DFT results

Q: What does r2SCAN+rVV10 with spin–orbit coupling give for a vacancy of Se beside a vacancy of Se across the layer in free-standing monolayer SnSe (puckered) (remark: the same atoms are lower as another defect; an unsure charge correction; such values missed their lab check)?
A: The (-/2-) charge transition level above the VBM is 1.23 eV, the (-/2-) charge transition level below the CBM is 0.07 eV and the (-1/-2) charge transition level relative to the vacuum level is -3.42 eV.

Q: What does HISS give for N substituting for O in baddeleyite-type HfO$_{2}$ (on the O site with 3 Hf neighbours at a mean 2.08 Å, net spin 1 μB at charge +4 and 0 μB at charge +3, in a metastable form at charge +3) (remark: it has rearranged away from the named sites; one charge is never the lowest (negative U); this method missed its lab check)?
A: The (4+/3+) charge transition level above the VBM is 2.24 eV and the (4+/3+) charge transition level below the CBM is 4.34 eV.

Task: estimate the r2SCAN with HSE06 band edges result for a Pd interstitial in cassiterite (SnO$_{2}$) (remark: a lower state may be missing; less sure for a partly filled d or f shell; the host's gap may be too narrow).
Answer: (2+/+) charge transition level above the VBM 2.36 eV and (2+/+) charge transition level below the CBM 0.49 eV

Q: What does HSE06 hybrid DFT give for a Si interstitial in hexagonal CdSe (remark: a lower state may be missing; spin-orbit coupling matters here, and is left out; this method missed its lab check)?
A: The (+/0) charge transition level above the VBM is 1.54 eV and the (+/0) charge transition level below the CBM is 0.05 eV.

Task: estimate the DD-r2SCAN result for Pt substituting for Hf in ordered Hf$_{0.5}$Zr$_{0.5}$O$_{2}$ (Pc, monoclinic) (net spin 0 μB at charge 0 and 1 μB at charge -1).
Answer: (0/-) charge transition level above the VBM 3.13 eV and (0/-) charge transition level below the CBM 3.20 eV

Task: estimate the dielectric-dependent range-separated hybrid r2SCAN result for S-site vacancy in a freestanding two-dimensional GaS monolayer (remark: such values missed their lab check).
Answer: (+/0) charge transition level above the VBM 1.01 eV, (+/0) charge transition level below the CBM 3.28 eV, (+1/0) charge transition level relative to the vacuum level -6.33 eV, (0/-) charge transition level above the VBM 3.09 eV, (0/-) charge transition level below the CBM 1.20 eV and (0/-1) charge transition level relative to the vacuum level -4.25 eV

Task: estimate the r2SCAN+rVV10 with HSE06 band edges result for a Ni interstitial in 2H-WS$_{2}$ (remark: a lower state may be missing; less sure for a partly filled d or f shell).
Answer: (+/0) charge transition level above the VBM 0.12 eV and (+/0) charge transition level below the CBM 1.46 eV

Q: What does r2SCAN with HSE06 band edges give for a Cr interstitial in monoclinic ZrO$_{2}$ (P2$_{1}$/c, monoclinic) (remark: a lower state may be missing; less sure for a partly filled d or f shell; an unsure finite-size correction; the host's gap may be too narrow)?
A: The (4+/3+) charge transition level above the VBM is 1.12 eV, the (4+/3+) charge transition level below the CBM is 4.09 eV, the (3+/2+) charge transition level above the VBM is 2.38 eV and the (3+/2+) charge transition level below the CBM is 2.83 eV.

Task: estimate the r2SCAN+rVV10 with spin–orbit coupling result for an extra Cu atom at an interstitial site inside free-standing monolayer InSe (remark: depends on the cell's size; the same atoms are lower as another defect; such values missed their lab check).
Answer: (0/-) charge transition level above the VBM 1.88 eV, (0/-) charge transition level below the CBM 0.17 eV and (0/-1) charge transition level relative to the vacuum level -4.36 eV

Task: estimate the dielectric-dependent range-separated hybrid r2SCAN result for Mg on Ga's site in free-standing monolayer GaSe (remark: such values missed their lab check).
Answer: (+/0) charge transition level above the VBM 0.85 eV, (+/0) charge transition level below the CBM 2.89 eV, (+1/0) charge transition level relative to the vacuum level -5.94 eV, (0/-) charge transition level above the VBM 1.62 eV, (0/-) charge transition level below the CBM 2.12 eV and (0/-1) charge transition level relative to the vacuum level -5.18 eV

Task: estimate the DD-RSH-CAM result for Ni substituting for Sc in ordered Sc$_{0.125}$Al$_{0.875}$N (Cm, monoclinic) (an ordered alloy) (remark: less sure for a partly filled d or f shell; this method missed its lab check).
Answer: (+/0) charge transition level above the VBM 0.69 eV, (+/0) charge transition level below the CBM 5.33 eV, (0/-) charge transition level above the VBM 2.56 eV and (0/-) charge transition level below the CBM 3.45 eV

Q: What does dielectric-dependent range-separated hybrid r2SCAN give for O$_{2}$_Se in free-standing monolayer 1T-ZrSe$_{2}$ (remark: the defect holds the carrier little better than the perfect sheet does; the same atoms are lower as another defect; such values missed their lab check)?
A: The (2+/0) charge transition level above the VBM is -0.21 eV, the (2+/0) charge transition level below the CBM is 2.03 eV and the (+2/0) charge transition level relative to the vacuum level is -6.70 eV.

Task: estimate the HSE06 hybrid DFT result for a substitutional Be atom in Si-I (remark: may be too deep).
Answer: (0/-) charge transition level above the VBM 0.25 eV, (0/-) charge transition level below the CBM 0.89 eV, (-/2-) charge transition level above the VBM 0.54 eV and (-/2-) charge transition level below the CBM 0.60 eV
Measurements on Si (Fd-3m) find a defect level above the valence band of 0.42 eV (for Be, acceptor) and a defect level above the valence band of 0.1915 eV (single crystal, for Be, acceptor).

Q: What does dielectric-dependent range-separated hybrid r2SCAN give for an S atom at an interstitial site inside a suspended 2H-MoS$_{2}$ monolayer (remark: the same atoms are lower as another defect; such values missed their lab check)?
A: The (2+/+) charge transition level above the VBM is 0.32 eV, the (2+/+) charge transition level below the CBM is 2.43 eV, the (+2/+1) charge transition level relative to the vacuum level is -6.34 eV, the (+/0) charge transition level above the VBM is 0.96 eV, the (+/0) charge transition level below the CBM is 1.80 eV and the (+1/0) charge transition level relative to the vacuum level is -5.70 eV.

Q: What does HSE06 hybrid DFT give for Pt on Si's site in alpha-quartz SiO2 (P3221) (net spin 1 μB at charge -3 and 0 μB at charge -4) (remark: one charge is never the lowest (negative U); an unsure charge correction)?
A: The (3-/4-) charge transition level above the VBM is 7.16 eV and the (3-/4-) charge transition level below the CBM is 0.66 eV.

Q: What does DD-r2SCAN give for an Au interstitial in alpha-Al$_{2}$O$_{3}$ (R-3c, rhombohedral) (net spin 1 μB at charge 0 and 0 μB at charge -1) (remark: one charge is never the lowest (negative U))?
A: The (0/-) charge transition level above the VBM is 6.56 eV and the (0/-) charge transition level below the CBM is 3.59 eV.

Q: What does r2SCAN+rVV10 on r2SCAN geometries give for an extra Mg atom in organosilicate glass (SiCOH) with one methyl group to three Si (mean over cells' lowest sites) (remark: not checked against measurements; the glass is a bond-switching model)?
A: The (2+/0) charge transition level above the VBM is 3.29 eV.

Task: estimate the DD-r2SCAN result for C on N's site next to a vacancy of N in wurtzite AlN (P63mc) (in its lowest form at each charge) (remark: its two charges lie on unlike sites or axes; not checked against measurements).
Answer: (2+/+) charge transition level above the VBM 1.78 eV, pressure coefficient of the (+2/+1) transition level relative to the valence band maximum -33 meV/GPa and d(E$_{C}$ − E$_{T}$)/dp, +2/+1 level 77 meV/GPa

Q: What does r2SCAN+rVV10 give for In on Te's site in free-standing monolayer 2H-MoTe2 (remark: such values missed their lab check)?
A: The (+/0) charge transition level above the VBM is -0.02 eV, the (+/0) charge transition level below the CBM is 1.19 eV, the (+1/0) charge transition level relative to the vacuum level is -5.09 eV, the (0/-) charge transition level above the VBM is 0.79 eV, the (0/-) charge transition level below the CBM is 0.38 eV and the (0/-1) charge transition level relative to the vacuum level is -4.29 eV.

Task: estimate the DD-RSH-CAM result for a Fe interstitial in 3C-SiC (remark: a lower state may be missing; less sure for a partly filled d or f shell; a charge may not be stable; this method missed its lab check).
Answer: (3+/2+) charge transition level above the VBM 1.24 eV, (3+/2+) charge transition level below the CBM 1.20 eV, (2+/+) charge transition level above the VBM 1.45 eV, (2+/+) charge transition level below the CBM 0.99 eV, (+/0) charge transition level above the VBM 1.60 eV and (+/0) charge transition level below the CBM 0.85 eV

Q: What does r2SCAN with HSE06 band edges give for Sb substituting for W in WO$_{3}$ (P2$_{1}$/c, monoclinic) (remark: the host's gap is unsure; the carriers probably lie mostly on the host's atoms; this method missed its lab check)?
A: The (0/-) charge transition level above the VBM is 0.95 eV and the (0/-) charge transition level below the CBM is 2.15 eV.

Q: What does dielectric-dependent range-separated hybrid r2SCAN give for Ir_Pd substitutional impurity in unsupported 2D penta-PdS$_{2}$ (remark: such values missed their lab check)?
A: The (+/0) charge transition level above the VBM is 0.26 eV, the (+/0) charge transition level below the CBM is 2.50 eV, the (+1/0) charge transition level relative to the vacuum level is -6.27 eV, the (0/-) charge transition level above the VBM is 1.92 eV, the (0/-) charge transition level below the CBM is 0.84 eV and the (0/-1) charge transition level relative to the vacuum level is -4.61 eV.

Q: What does HSE06 hybrid DFT give for Mo substituting for Ge in rutile GeO$_{2}$ (remark: less sure for a partly filled d or f shell; a charge may not be stable; the host's gap may be too narrow)?
A: The (0/-) charge transition level above the VBM is 3.71 eV and the (0/-) charge transition level below the CBM is 0.10 eV.

Task: estimate the DD-RSH-CAM result for La on Ge's site in zinc-blende GeSi (F-43m) (remark: not converged with the cell's size; less sure for a partly filled d or f shell; a charge may not be stable; this method missed its lab check).
Answer: (+/0) charge transition level above the VBM 0.29 eV, (+/0) charge transition level below the CBM 0.72 eV, (0/-) charge transition level above the VBM 0.40 eV and (0/-) charge transition level below the CBM 0.61 eV